DFT results

Q: What does DFT (PBEsol) give for Zn₃Hf₂Si (Fmmm) (remark: without LO-TO splitting)?
A: The highest zone-center phonon frequency is 359 cm-1.

Task: estimate the DFT-LDA result for MoClI₃ (P6₃mc) (remark: doubtful: it includes the strain energy of another functional's geometry).
Answer: formation energy -0.4 eV/atom

Task: estimate the r2SCAN+SOC result for Cd4PbTe5 (R-3m) (remark: doubtful).
Answer: density of states within about 0.2 eV of the Fermi level 0.232 states/eV per atom

Q: What does r2SCAN meta-GGA give for Pb₇S₃SeTe₃ (R3m)?
A: The calculated smallest direct gap is 0.563 eV.

Q: What does r2SCAN meta-GGA give for Ba2ScN4 (I4/mmm) (on the lattice of Ba2ScO4)?
A: The mean distance to the nearest neighbour is 2.251 Å and the mean distance from the N site to its first shell of neighbours is 2.088 Å.

Task: estimate the r2SCAN-L result for AgCu3Zn4 (P4/mmm) (+0.75% uniaxial strain along [001]).
Answer: density of states within about 0.2 eV of the Fermi level 0.248 states/eV per atom

Task: estimate the HSE06 hybrid DFT result for Pt₃OsY₂Si₄ (P-4m2) ((001) biaxial strain, ε = -1.2%).
Answer: volume 17 Å³/atom

Q: What does DFT (PBEsol) give for SnPb₃S₄ (Pmn2₁)?
A: The volume is 25 Å³/atom.

Q: What does r2SCAN meta-GGA give for BiInCs₂I₆ (R-3)?
A: The calculated band gap is 0.9 eV.

Q: What does r2SCAN meta-GGA give for PbHfO3 (R3c)?
A: The onset of strong absorption (10 per μm) is 4.046 eV, the reflectance at 589 nm is 17.44 %, the refractive index at 589 nm is 2.434, the extinction coefficient at 589 nm is 0.000, the refractive index at 193 nm is 2.671 and the extinction coefficient at 193 nm is 1.635.

Q: What does r2SCAN meta-GGA give for CrTa₂ (I4/mmm) (uniaxial strain ε = +1% along [110])?
A: The lattice constant a is 3.126 Å, the lattice constant c is 9.725 Å, the density is 14.47 g/cm³, the mean distance to the nearest neighbour is 2.655 Å, the shortest distance from Ta to its first shell of neighbours is 2.655 Å and the longest distance from Ta to its first shell of neighbours is 3.362 Å.

Q: What does MACE-MPA-0 (machine-learned potential) give for ScLaO (P4/nmm) (remark: without LO-TO splitting)?
A: The highest zone-center phonon frequency is 359 cm-1.

Q: What does HSEsol give for C₂N₂Te₃ (Pnma) ((100) biaxial strain, ε = +3.6%)?
A: The calculated band gap is 2.3 eV.

Q: What does rSCAN give for SnSc₃ (Pm-3m)?
A: The density of states within about 0.2 eV of the Fermi level is 2.023 states/eV per atom and the mean Fermi velocity is 2.030 10⁵ m/s.

Task: estimate the BEEF-vdW result for SrCoPdO6 (P-31c).
Answer: formation energy -1.1 eV/atom

Q: What does DFT-LDA give for Zr₃Sr₂O₈ (C2/m) (pressure: 4 GPa)?
A: The calculated band gap is 3.8 eV.

Q: What does DFT (PBEsol) give for MnCoCdSi (P4mm) (+1.2% biaxial strain in the (100) plane)?
A: The lattice constant c is 6.946 Å, the density is 8.033 g/cm³, the mean distance to the nearest neighbour is 2.452 Å, the shortest distance from Co to its first shell of neighbours is 2.300 Å, the longest distance from Co to its first shell of neighbours is 2.300 Å and the strain normal to the (100) plane is -0.698 %.

Task: estimate the PET-MAD-S 1.6 (machine-learned potential) result for Cu₁₀Au₃AgMg₂ (Cm).
Answer: bulk modulus 110 GPa

Q: What does r2SCAN meta-GGA give for Ag4SiGeS6 (Cm) (at 2 GPa)?
A: The calculated smallest direct gap is 1.604 eV.

Q: What does DFT (PBEsol) give for CuY2PSe2 (I-4m2)?
A: The hole mass (harmonic mean over directions) is 0.896 m_e.

Q: What does HSE06 hybrid DFT give for InAgSr (P-62m)?
A: The density of states within about 0.2 eV of the Fermi level is 0.520 states/eV per atom.

Q: What does CAM-B3LYP give for BiCa₂I (R-3m)?
A: The calculated smallest direct gap is 4.362 eV.

Task: estimate the r2SCAN meta-GGA result for CrMnTiO₆ (P312) (+2.4% shear deformation between [0001] and [1-100]) (remark: not the ground state).
Answer: net magnetic moment 0.6 μB/atom

Task: estimate the r2SCAN+D4 result for aluminum tetraoxycarbide (Cmc2₁) (+1.5% [001] uniaxial strain, lateral dimensions fixed) (remark: doubtful).
Answer: hole mass (harmonic mean over directions) 5.388 m_e

Task: estimate the HSE06 hybrid DFT result for Hg₃CdS₂Te₂ (R3m) (uniaxial strain ε = +2% along [1-100]).
Answer: calculated band gap 0.0 eV

Q: What does HSE06 hybrid DFT give for CoCu₂Sr₂O₂S₂ (I4/mmm)?
A: The calculated band gap is 0.0 eV.

Task: estimate the mTASK result for AlZnRhIr (P4₂22).
Answer: calculated band gap 0.0 eV

Q: What does r2SCAN+D3(BJ) give for SbPTe3 (C2/m)?
A: The density of states within about 0.2 eV of the Fermi level is 0.057 states/eV per atom.

Task: estimate the r2SCAN meta-GGA result for TaTi (Pmmn).
Answer: bulk modulus 152 GPa

Q: What does HSE12s give for Mn3Co3Ni2 (Immm) (+3% biaxial strain in the (100) plane)?
A: The calculated band gap is 0.0 eV.

In the lab, S (Fddd) at ambient pressure shows a band gap of 2.65 eV (direct).
Q: What does PBEsol+D3(BJ) give for sulfur (P3₂21) (pressure: 0.5 GPa)?
A: The calculated band gap is 2.1 eV.

Task: estimate the r2SCAN meta-GGA result for TcMgF₆ (R-3) (pressure: 20 GPa).
Answer: lattice constant c 13.29 Å, density 5.015 g/cm³, mean distance to the nearest neighbour 1.890 Å, shortest distance from Tc to its first shell of neighbours 1.905 Å and longest distance from Tc to its first shell of neighbours 1.905 Å